r2SCAN+rVV10//rev-vdW-DF2 gives the reaction Ru(C2H5)Cp(CO)2* + O* → Ru(C2H5)Cp(CO)* + CO2* on Ru(0001) precovered with 7.5 O per nm² (1.59 nm² cell) (remark: the same calculation in rev-vdW-DF2 missed its lab check on clean surfaces' barriers; an adsorbed state may be short-lived; the barrier may be too low, as DFT didn't follow the whole path) an Ea relative to separately adsorbed reactants of 1.64 eV. r2SCAN+rVV10//rev-vdW-DF2 gives the conversion of adsorbed Mo(CH₃)Cl₄ and adsorbed hydrogen into adsorbed MoCl₄ and adsorbed CH₄ on Mo(321) (remark: the same calculation in rev-vdW-DF2 missed its lab check; the barrier may be far too high, as the path may not begin at the reactant's lowest pose) an Ea relative to separately adsorbed reactants of 1.37 eV.